DFT results

r2SCAN predicts that Ta₅Mo₄ (space group I4/mmm) has a formation enthalpy of -0.17 eV atom⁻¹.